With PBEsol ΔSCF on r²SCAN+rVV10 geometries, we obtain for a surface F atom (bonded to 2 Hf; 0.3 Å below the adsorbate-free surface's top heavy atom; one of 2 alike) beside intact adsorbed Si(OEt)4 on fluorinated monoclinic HfO2(-111), with 18.3 F per nm² (coverage 0.76 per nm²) (remark: its lab check passed, but had no case like this; the surface is metastable, as it has a lower form; a bond of the surface opens) an E_B(F 1s) (adsorbate-free surface E_vac = 0, calibrated to one experimental line) of 692.44 eV.